{"formula": "a single Mo adatom on Ta(110) with W in a quarter of its top layer", "xc": "r2SCAN+rVV10", "remark": "the added element's arrangement is assumed", "shortest interatomic distance to W at the equilibrium adsorption site (lowest in energy) [Å]": 2.40, "adatom height at the lowest-energy site, relative to the outermost atom of the clean surface [Å]": 1.66, "Bader charge q in the most favorable site [e]": -0.41, "size of the adatom's Hirshfeld spin moment at its lowest-energy binding site [Bohr magnetons]": 0.00}